DFT results

Within DFT-HSE06, a vacancy of In in InGaZnO4 (P2/m) (Ga and Zn ordered in rows, charge -2, spin 1/2, on the In site with 6 O at a mean 2.19 Å, about Cs symmetry, nucleus: In with 6 O at 2.09 to 2.26 Å, 2.23 Å from the atom with the most spin, mean of 2 alike) (remark: the isotropic part lacks core polarization) is found to have a principal ¹¹⁵In hyperfine coupling constant of smallest magnitude of -73.7 MHz, an intermediate-magnitude principal value of the ¹¹⁵In hyperfine tensor of -74.8 MHz and a largest-magnitude principal component of the indium-115 hyperfine interaction of -80.6 MHz. Within r²SCAN + harmonic transition-state theory, a regular Al-O bond near the interface of Al2O3 on Al0.25Ga0.75N(0001) (1.6 Å into the amorphous Al2O3 from interface 1, the Ga face, (0001), of Al0.25Ga0.75N against Al2O3, total charge 0, reaction: among the atoms of Al-O + HF, a step that breaks O-Al, Al-F, O-H and Al-F and forms O-H, O-Al, Al-F and Al-F) (remark: one path at one site in one model; a more direct path may be much lower; only H's modes are counted, with one too many at the saddle; no tunnelling; not checked against measurements) is found to have a forward-rate isotope ratio, H over D, at T = 125 °C of 1.7, a forward-rate isotope ratio, H over D, at T = 400 °C of 1.4, a H/D KIE for the reverse step at 125 °C of 1.6 and a H/D KIE for the reverse step at 400 °C of 1.3. Within HSE06-D3(BJ)//r²SCAN+rVV10, the reaction Hf* + 4 F* + SiBr4(g) → HfF3Br(g) + SiFBr3(g) at the added Hf atom (originally bonded to 6 F) on HfF4(100) slab with one more HfF4 unit (1.52 nm^2 surface supercell) (remark: r2SCAN+rVV10 missed its lab check on which materials etch) is found to have a ΔE_overall per atom removed of 1.39 eV. Within rev-vdW-DF2, HN(CH3)2* on N/Ti-terminated TiN(100) is found to have a change in zero-point energy upon adsorption of 0.07 eV, a q_ads (Bader) of 0.00 e, an adsorption-induced work function change at a coverage of one adsorbate per 1.07 nm² of -0.56 eV and a maximum harmonic vibrational wavenumber of the adsorbate of 3334 cm-1. Within DFT-r2SCAN, Mo on Zr's site in rock-salt ZrN (Fm-3m) (remark: not checked against measurements) is found to have an isotropic elastic dipole (positive for lattice expansion) of -6.2 eV. orthorhombic Pca2_1 HfO2 with La and Ce on 6.25% and 3.12% of the cation sites and compensating V_O on 1.56% of the O sites (fully relaxed, one Hf29La2CeO63 SQS, uniform switching through the tetragonal P4_2/nmc structure) was studied in r²SCAN+rVV10 (remark: the tetragonal structure is distorted), where its VTS per cation equals 34.13 Å^3 and its calculated bandgap energy (at the transition state) equals 2.6 eV. Within DFT-r2SCAN, off-center C on Si's site in Ru2Si (Pnma) is found to have a relaxation volume in a 192-site supercell of -0.5 Å^3, a d_min(defect–Ru) of 1.99 angstrom, a C defect-atom offset from the site center, Δr of 1.22 angstrom and a Bader charge of the C defect atom of -0.73 e. the gas-phase dissociative electron attachment e⁻ + InEt2Cl → InEt2 + Cl⁻ was studied in CCSD(T)//ωB97X-D3(BJ) (remark: not checked against measurements), where its thermodynamic energy threshold E_thr at 0 K equals 0.82 eV. Within ωB97X-D3(BJ), gaseous SiF(OH)2 (name: fluorodihydroxosilicon) is found to have a net atomic charge of silicon in the Hirshfeld scheme of 0.45 e, a net atomic charge of fluorine in the Hirshfeld scheme of -0.20 e, a Hirshfeld charge per hydroxo ligand of -0.13 e, a spin population (Hirshfeld) of the silicon atom of 0.73, a spin population (Hirshfeld) of the fluorine atom of 0.07 and a spin population of each hydroxido ligand (Hirshfeld) of 0.11. Within ωB97X-D3(BJ), the reactant complex of the gas-phase abstraction Ru(EtCp)2 + OH → Ru(cyclo[C(CHCH3)CHCHCHCH])(EtCp) + H2O (multiplicity = 2) is found to have a S − S(separated reactants) at 298 K and 1 bar of -121.7 J/(mol K), a net charge of the first reactant fragment from Hirshfeld population analysis of 0.05 e and a summed atomic spin populations Σρ_spin of the reactant 1 fragment of 0.01. Within PBEsol (partly with r²SCAN force constants) + T-matrix and Boltzmann transport, Gd replacing Ga (GdGa) in hexagonal GaN (neutral defects, 1 × 10²⁰ cm⁻³, 300 K, RTA) (remark: the same calculation in r2SCAN missed its lab check; from a small supercell, whose images affect the defect strongly) is found to have a frequency at which the cumulative κL reaches 50% of its total of 3.5 THz and a phonon mean free path at 50% cumulative thermal conductivity of 140 nm. Within r²SCAN ΔSCF on HSE06 geometries, a Si atom (bonded to 1 H at 1.48 Å and 3 C at 1.86 to 1.88 Å; bonded to the added H; 0.9 Å into the 4H-SiC from the interface at the Si face (0001) of 4H-SiC) at interstitial H (charge 0; spin moment 1 μB; 0.6 Å into the amorphous SiO2 from the interface at the Si face (0001) of 4H-SiC) in a stack of SiO2 on 4H-SiC(0001) and (000-1) (remark: atoms' shifts narrowly missed their lab check; one small model of the interface; the mean of any spin-split line; the frozen core made Si's shifts 12% too large in test molecules) is found to have a Si 2p core-level shift relative to the mean binding energy inside defect-free 4H-SiC of -0.26 eV. Within DFT-r2SCAN, Li adatom on L12 Al3Li(110) (Al/Li-terminated) (surface atoms displaced to the lowest-energy structure found in the as-cut cell) (remark: not checked against measurements; this form of the face wouldn't be stable in equilibrium) is found to have a ν0 along [001] from the Vineyard formula of 10 THz and a size of the imaginary frequency along the reaction coordinate at the transition state, migration along [001] of 2.7 THz. CHCHC* → CCHC* + H* on Rh(111) precovered with 7.9 O/nm² (cell cross-section 1.01 nm^2) was studied in harmonic transition-state theory on optB88-vdW//rev-vdW-DF2 (remark: the same calculation in rev-vdW-DF2 missed its lab check on clean surfaces' barriers; the layer rearranges into a higher form than its reference, and a lower one may exist; the search may have missed a lower arrangement of the layer), where its log10 of the forward rate constant in s⁻¹ at 200 °C equals 2.5, its log10 of the forward rate constant in s⁻¹ at 300 °C equals 4.3, its log10 of the forward rate constant in s⁻¹ at 400 °C equals 5.6 and its log10 of the reverse reaction rate per site in s⁻¹ at unit coverages and 300 °C equals 10.2. 1-hexene adsorbed on methylated a-SiO2 (SiOCH model) with 2.8 Si-CH3 and 1.4 OH per nm² (simulation cell cross-section 1.45 nm²) was studied in r²SCAN+rVV10 (remark: not checked against measurements; one patch of a glass that a learned potential made; the slab may have a lower form), where its adsorption energy for molecular (undissociated) adsorption, negative if favourable equals -0.67 eV. Within optB86b-vdW on r²SCAN geometries, Co migration by the vacancy mechanism in TaN (P-6m2) (on N's site, paired with a vacancy of N) (remark: not checked against measurements; a lower path may be missing; activation energies built on it missed their lab check) is found to have a migration barrier within the (001) plane of 3.42 eV and a highest transition-state energy among the impurity hops, referenced to the ground-state impurity–vacancy complex of 3.41 eV. Within HSE06 on r²SCAN geometries, an O atom (bonded to 2 In and 1 Ga; 3.18 Å from the defect) at interstitial H (charge -1; as H on metal; nearest metals In at 1.7 Å, Ga at 2.3 Å, In at 3.0 Å, Ga at 3.2 Å and Ga at 3.2 Å) in amorphous In-Ga mixed oxide with a molar In-to-Ga ratio of 3:1 (remark: such values missed their lab check; a learned potential made the glass; the structure isn't a minimum in HSE06; usually not the lowest form at this charge; includes a lasting rearrangement of the glass) is found to have a ¹⁷O quadrupole coupling C_Q (eQV_zz/h) of 3.12 MHz. [Ba(C4H4O6)(H2O)7] (solvent: water) (distorted bicapped square antiprismatic, singlet, ligand bound by 2 alcohol OH and 1 carboxyl O, protonated at coordinated alcohol O ×2; ligand, in any protonation state: L-tartrate) was studied in ωB97M-V/SMD//B3LYP-D4 with no outer waters, where its HOMO level equals -9.754 eV, its LUMO level (possibly a diffuse orbital) equals 0.329 eV, its continuum solvation energy equals -337.1 kJ/mol and its total dipole μ_tot equals 30.51 D. Within PBE0-D3(BJ)//ωB97X-D3(BJ), gaseous AlCl(NHtBu) (name: (tert-butylamido)chloroaluminium) (remark: not checked against measurements) is found to have a vertical ionization energy of 7.98 eV, a first adiabatic ionization energy (cation relaxes to a rearranged structure) of 6.59 eV, an E(neutral) − E(anion) with both at the neutral equilibrium geometry of 1.12 eV, an adiabatic electron affinity EA_ad of 1.60 eV and a vertical detachment energy of the anion of 2.06 eV. Within transition-state theory on optB88-vdW//r²SCAN+rVV10, MoCl5 adsorbed on a full inhibitor layer of aniline (bound by aniline + OH* → C6H6N* + H2O; 2.3 per nm²) on hydroxylated monoclinic ZrO2(-111), with 4.5 bridging OH per nm² (1.33 nm² cell) (remark: not checked against measurements; with estimated vibrations) is found to have an Arrhenius desorption activation energy of the intact molecule at 400 °C of 1.76 eV, a decadic logarithm of the molecular desorption rate constant in s⁻¹ at 250 °C of 0.2, a decadic logarithm of the molecular desorption rate constant in s⁻¹ at 400 °C of 4.0 and a decadic logarithm of the molecular desorption rate constant in s⁻¹ at 550 °C of 6.4. Within DFT-HSE06, Tc incorporated on the Ga sublattice in zinc-blende GaP (total magnetic moment 1 μB for q = +1 and 0 μB for q = 0) (remark: such values missed their lab check) is found to have a Franck–Condon energy EFC in final charge state +1, from the ground-state geometry of initial charge state 0 of 0.09 eV, a Huang–Rhys factor for lattice relaxation after the charge-state change 0 → +1, evaluated in charge state +1 of 3.4, an effective phonon energy ħΩ in charge state +1, along the +1/0 configuration coordinate of 24 meV, a Franck–Condon energy EFC in final charge state 0, from the ground-state geometry of initial charge state +1 of 0.10 eV, a Huang–Rhys factor for lattice relaxation after the charge-state change +1 → 0, evaluated in charge state 0 of 3.4 and an effective phonon energy ħΩ in charge state 0, along the +1/0 configuration coordinate of 25 meV. the reaction CH2CHCHCH2O* → CH2CHCHCHO* + H* on Ir(211) was studied in optB88-vdW//rev-vdW-DF2 (remark: not checked against measurements), where its reaction energy for separately adsorbed reactants and products equals -0.58 eV. Si3Ge (P-4m2) containing 1.5×10²¹ Sb atoms/cm³ in place of 4.17% of the Si atoms (ordered alloy, periodic array of neutral dopants, site beside 2 Si and 2 Ge, at the undoped r2SCAN lattice, a competing form, moved to the site beside 4 Si, site symmetry -42m) was studied in DFT-r2SCAN (remark: not checked against measurements), where its energy relative to the preferred form with site symmetry mm2 equals 0.11 eV, its mean nearest-neighbour distance of antimony equals 2.565 angstrom and its Sb off-centering distance equals 0.00 angstrom. Within PBE0-D3(BJ)//ωB97X-D3(BJ), the gas-phase dissociative electron attachment e⁻ + MoEt → Mo⁻ + C2H5 (remark: not checked against measurements) is found to have a thermodynamic energy threshold E_thr at 0 K of 1.47 eV. Within optB88-vdW//rev-vdW-DF2, the reaction cyclo[CH2CH2CH2CH2CH]* → cyclo[CH2CH2CH2CHCH]* + H* on Mo(321) (remark: not checked against measurements) is found to have a reaction energy for separately adsorbed reactants and products of -0.41 eV. The reaction H* + H* → H2(g) (recombinative desorption) at an atom of a step's edge and a top atom bonded to it (C-H and Si-H) on bilayer-stepped 4H-SiC(0001):H surface (periodic surface cell, 2.62 nm²) was studied in HSE06-D3(BJ)//r²SCAN+rVV10 (remark: r2SCAN+rVV10 missed its lab check on barriers), where its ΔE‡ equals 3.46 eV and its reverse barrier from the adsorbed products equals 0.50 eV. Within DFT-PBEsol, TiO2:Sr (rutile, 1 Sr_Ti + 1 V_O in 8 f.u.) (lowest-energy configuration in the search, zero-stress geometry, symmetry Cm, a ≤ b along the parent rutile axes) (remark: the same calculation in PBEsol on the r2SCAN+rVV10 structure missed its lab check) is found to have an optical dielectric constant along the a axis of 5.20, an electronic dielectric constant ε∞ along b of 5.20 and a high-frequency dielectric constant along c of 5.76. Within ωB97X-D3(BJ), gaseous Sn(NH2)4⁺ (doublet, cation of: tetraamidotin) is found to have a smallest tin–nitrogen internuclear separation (central atom to ligand) of 1.964 angstrom, a longest center-to-ligand Sn–N distance of 2.240 angstrom, a smallest N–Sn–N bond angle of 95 ° and a largest N–Sn–N bond angle of 121 °. Within DD-r²SCAN, Te replacing O (TeO) in beta-Ga2O3 (at the O site with 4 Ga neighbors (average distance 2.01 Å), spin moment 0 μB in the +6 charge state and 1 μB in the +5 charge state, with the +5 charge state in a metastable structure) (remark: it has rearranged away from the named sites; the same atoms are lower as another defect; one charge is never the lowest (negative U); an unsure charge correction; such values missed their lab check) is found to have a Franck-Condon photoionization energy for electron release from charge +5 of 5.06 eV. The reaction [C5H7O2]* + Zr(NMe2)4 → NMe2* + [C5H7O2]Zr(NMe2)3* (Zr(NMe2)4 = tetrakis(dimethylamido)zirconium) at a full inhibitor layer of acetylacetone (enol) (bound by Hacac → C5H7O2* + ½ H2; 2.7 per nm²), less one molecule per cell, on bare Cu(111) (1.48 nm² cell) was studied in r²SCAN+rVV10 (remark: not checked against measurements; a product has no bond to the surface, and might desorb), where its final-state energy with products adsorbed, relative to reactants at infinite separation equals -1.93 eV. A C atom (in C5H5; bonded to H and 2 C, and to Ru of the surface; C-C 1.43 to 1.47 Å, C-surface Ru 2.24 Å; one of 3 alike) of the adsorbed product of the step RuCp2 → Ru(C5H5)* + C5H5* on (2×2)-O/Ru(0001) (0.25 ML, hcp hollow) (surface coverage 0.99 nm⁻²) was studied in r²SCAN ΔSCF on r²SCAN+rVV10 geometries (remark: its lab check passed, but had no case like this; the product may have lower forms), where its C 1s binding energy (referenced to the Fermi level, calibrated to one measured line) equals 283.98 eV. (cyclopentadienyl)tris(dimethylamido)hafnium adsorbed on a full inhibitor layer of bis(dimethylamino)dimethylsilane (bound by SiMe2(NMe2)2 + H* → SiC4H12N* + C2H7N; 1.7 per nm²), less one molecule per cell, on a-HfO2 with a surface OH coverage of 6.7 per nm² (simulation cell cross-section 1.19 nm²) was studied in optB88-vdW//r²SCAN+rVV10 (remark: not checked against measurements; one patch of a glass that a learned potential made), where its adsorption energy for molecular (undissociated) adsorption, negative if favourable equals -1.72 eV.